Computed values

Within LAK on r2SCAN geometries, an H atom (of a hydroxyl; nearest O at 0.997 and 1.56 Å; its O has Zn at 1.90 Å (which has 4 O), Zn at 2.21 Å (5 O), In at 2.30 Å (6 O)) at interstitial H (charge -1; as a hydroxyl; nearest metals Zn at 2.3 Å, Zn at 2.4 Å, Ga at 2.6 Å, Zn at 2.6 Å and In at 3.0 Å) in non-crystalline In–Ga–Zn oxide with [In]:[Ga]:[Zn] = 1:3:6 (remark: such values missed their lab check, which had only other elements; a learned potential made the glass; metals trap two of the electrons, and in HSE06 such forms are almost never as stable as charge +1; includes a lasting rearrangement of the glass) is found to have a ²H quadrupole coupling constant C_Q of 0.188 MHz and an EFG tensor asymmetry of 0.07. An H atom (of a hydroxyl; nearest O at 0.971 and 2.02 Å; its O has In at 2.16 Å (which has 5 O), In at 2.21 Å (6 O)) at interstitial H (charge -1; as a hydroxyl; nearest metals In at 2.8 Å, In at 2.9 Å, Ga at 2.9 Å, In at 3.0 Å and In at 3.1 Å) in amorphous ternary oxide containing indium and gallium in a mole ratio of 2 to 1 was studied in r²SCAN (remark: such values missed their lab check, which had only other elements; a learned potential made the glass; metals trap two of the electrons, and in HSE06 such forms are almost never as stable as charge +1; includes a lasting rearrangement of the glass), where its ²H quadrupole coupling constant C_Q equals 0.276 MHz and its EFG tensor asymmetry equals 0.04. Within HSE06 on r2SCAN geometries, an H atom (of a hydroxyl; nearest O at 0.973 and 2.16 Å; its O has Ga at 1.84 Å (which has 4 O), Zn at 2.00 Å (4 O)) at interstitial H (charge +1; as a hydroxyl; nearest metals Ga at 2.5 Å, Zn at 2.6 Å, Ga at 3.2 Å, Zn at 3.3 Å and Ga at 3.3 Å) in amorphous ternary oxide containing gallium and zinc in a mole ratio of 2 to 1 (remark: such values missed their lab check, which had only other elements; a learned potential made the glass; includes a lasting rearrangement of the glass) is found to have a ²H quadrupole coupling constant C_Q of 0.273 MHz and an EFG tensor asymmetry of 0.07. An H atom (neighbours In at 1.75 Å (which has 4 O), In at 1.88 Å (4 O); nearest O at 2.48 and 2.73 Å; H at 2.13 Å) at an O vacancy holding two H (charge 0; as two H on metals; the missing O was bonded to 3 In and 1 Ga; nearest metals In at 2.1 Å, Ga at 2.2 Å, In at 2.4 Å, In at 2.4 Å and Ga at 3.7 Å) in non-crystalline In–Ga–Zn oxide with [In]:[Ga]:[Zn] = 3:2:1 was studied in LAK on r2SCAN geometries (remark: such values missed their lab check, which had only other elements; a learned potential made the glass), where its ²H quadrupole coupling constant C_Q equals 0.087 MHz and its EFG tensor asymmetry equals 0.12.